| Compound | Symmetry | System | Theory | Result | lab value |
|---|---|---|---|---|---|
| rutile tin dioxide | #136 | (110) in-plane biaxial strain of -2% | RS-DDH | calculated smallest direct gap 3.764 eV | unstrained SnO2 (rutile, P42/mnm): band gap = 3.54 eV (298 K, direct) |
| sodium thallium sulfide (NaTlS) | #156 | - | LDA | formation energy -0.70 eV per atom | - |
| CuSb2 | Pnnm | - | r²SCAN | formation energy 0.09 eV per atom | - |
| alpha-germanium selenide | #62 | - | r²SCAN+rVV10 | longest distance from Se to its first shell of neighbours 2.560 Å | - |
| cobalt tantalum silicide (Co2TaSi2) | #139 | - | HSE06 | density of states within about 0.2 eV of the Fermi level 0.306 states/eV per atom; shear modulus (Hill average) 134.7 GPa; Young's modulus (Hill average) 340.9 GPa; elastic constant C11 401.8 GPa; elastic constant C12 169.6 GPa; elastic constant C13 152.2 GPa | - |
| ordered ZrSe1.5Te0.5 | #187 | - | r²SCAN+rVV10 | formation energy -1.27 eV per atom | - |
| CdIn2SiO6 | R-3 | - | SevenNet-l3i5 (machine-learned potential) | lowest optical phonon at the zone centre (negative if imaginary) 93.30 cm⁻¹ | - |
| Zr2As2S | I4/mmm | - | r²SCAN | density of states within about 0.2 eV of the Fermi level 0.173 states/eV per atom | - |